First-principles data

Calculations on a Si_Ge center in LaYGeSe (space group No. 160) (1/7 substitution) with hybrid DFT (HSE06) (remark: doubtful: the average over energy may be far from the value at the Fermi level itself, and can even change the other way) yield a near-Fermi-level density of states (DOS, window half-width ≈ 0.4 eV) of 0.189 states/eV per atom.
Calculations on a neutral Pt vacancy in Y2Pt2In3 (space group C2/m) (28-atom cell) with HISS yield a near-Fermi-level density of states (DOS, window half-width ≈ 0.4 eV) of 0.490 states/eV per atom.
Calculations on a neutral V_P center (site 2 of 2) in Sc5ZrP6 (space group No. 12) (36-atom simulation cell) with DFT (LDA) yield a near-Fermi-level density of states (DOS, window half-width ≈ 0.4 eV) of 0.305 states/eV per atom.
With hybrid DFT (HSE06), we obtain for a neutral V_Ti center (next to 3 Cu and 5 Ru) in Ti2Ta2Ru3Cu (space group No. 160) (32-atom simulation cell) a near-Fermi-level density of states (DOS, window half-width ≈ 0.4 eV) of 0.320 states/eV per atom.
Calculations on C substituting for S in NbS (space group P-3m1) (1 in 18) with DFT (r2SCAN) yield a near-Fermi-level density of states (DOS, window half-width ≈ 0.4 eV) of 0.599 states/eV per atom.
Calculations on a Ta_Y center in YNiGe (space group No. 62) (1/8 substitution) with HSE12 yield a near-Fermi-level density of states (DOS, window half-width ≈ 0.4 eV) of 0.313 states/eV per atom.
Calculations on a neutral V_C center (site 4 of 6) in Cr3WMo2C6 (space group No. 156) (48-atom simulation cell) with DFT-PBEsol yield a near-Fermi-level density of states (DOS, window half-width ≈ 0.4 eV) of 0.363 states/eV per atom.
With DFT (r2SCAN), we obtain for a Ni_Co center (next to 10 Co and 2 Nb) in NbCo5 (space group No. 15) (1/30 substitution) a near-Fermi-level density of states (DOS, window half-width ≈ 0.4 eV) of 0.961 states/eV per atom, a spin polarisation in the vicinity of the Fermi level of -53.20 %, a total magnetic moment per cell of 40.12 μB and a highest spin moment of any atom of 1.673 μB.
Calculations on V4AuCuC2 (space group P-6m2) with DFT (r2SCAN) yield a near-Fermi-level density of states (DOS, window half-width ≈ 0.4 eV) of 0.648 states/eV per atom.
Calculations on a neutral Hf vacancy in HfMoCr4 (space group F-43m) (24-atom cell) with BEEF-vdW yield a near-Fermi-level density of states (DOS, window half-width ≈ 0.4 eV) of 0.895 states/eV per atom.
With vdW-DF-C09, we obtain for Ca8PdAu5 (space group I-4) a near-Fermi-level density of states (DOS, window half-width ≈ 0.4 eV) of 0.508 states/eV per atom.
With LDA (VWN), we obtain for Ti3Ta2NbGeSi2 (space group No. 38) a near-Fermi-level density of states (DOS, window half-width ≈ 0.4 eV) of 0.781 states/eV per atom.
Calculations on Pt substituting for Ge in NbGe2 (space group P3212) (1 in 18) with hybrid DFT (HSE06) yield a near-Fermi-level density of states (DOS, window half-width ≈ 0.4 eV) of 0.289 states/eV per atom.
With r2SCAN+SOC, we obtain for a Ge_Ga center (4-fold site) in Sr2Pt4Ga3Si (space group No. 21) (1/9 substitution) a near-Fermi-level density of states (DOS, window half-width ≈ 0.4 eV) of 0.410 states/eV per atom.
With DFT (r2SCAN), we obtain for Ta substituting for Ir in NbIr (space group P4/mmm) (1 in 16) a near-Fermi-level density of states (DOS, window half-width ≈ 0.4 eV) of 0.690 states/eV per atom.
With DFT (LDA), we obtain for Co substituting for Ge in Y5Ge3 (space group P63/mcm) (8.33% Co) a near-Fermi-level density of states (DOS, window half-width ≈ 0.4 eV) of 0.743 states/eV per atom.
With DFT-PBEsol, we obtain for Lu6AsS4 (space group No. 63) a near-Fermi-level density of states (DOS, window half-width ≈ 0.4 eV) of 0.502 states/eV per atom.
With vdW-DF2, we obtain for a neutral V_Zn center (5-fold site) in Sc3Zn9Al2 (space group No. 12) (28-atom simulation cell) a near-Fermi-level density of states (DOS, window half-width ≈ 0.4 eV) of 0.547 states/eV per atom.
Calculations on a neutral V_Ag center (site 2 of 3) in Au6Ag5Ge (space group No. 71) (36-atom simulation cell) with r2SCAN+SOC yield a near-Fermi-level density of states (DOS, window half-width ≈ 0.4 eV) of 0.305 states/eV per atom.
With DFT-PBEsol, we obtain for an As_Ga center in Mo2Ga2C (space group No. 194) (1/16 substitution) a near-Fermi-level density of states (DOS, window half-width ≈ 0.4 eV) of 0.416 states/eV per atom.
Calculations on an Os_Ru center (site 1 of 3) in Sc6Ru5Fe (space group No. 12) (1/10 substitution) with DFT-PBEsol yield a near-Fermi-level density of states (DOS, window half-width ≈ 0.4 eV) of 0.945 states/eV per atom, a spin polarisation in the vicinity of the Fermi level of -30.50 %, a total magnetic moment per cell of 4.108 μB and a highest spin moment of any atom of 1.948 μB.
Calculations on a neutral V_Pd center (site 3 of 3) in Sr4PtPd5P6 (space group No. 71) (32-atom simulation cell) with DFT (r2SCAN) yield a near-Fermi-level density of states (DOS, window half-width ≈ 0.4 eV) of 0.339 states/eV per atom.
Calculations on a neutral Hf vacancy in Hf6Zr2N (space group Fm-3m) (36-atom cell) with hybrid DFT (HSE06) yield a near-Fermi-level density of states (DOS, window half-width ≈ 0.4 eV) of 0.785 states/eV per atom.
With r2SCAN+SOC, we obtain for a neutral Cu_Mg center in SrMgCu2 (space group No. 194) (32-atom simulation cell) a near-Fermi-level density of states (DOS, window half-width ≈ 0.4 eV) of 0.439 states/eV per atom.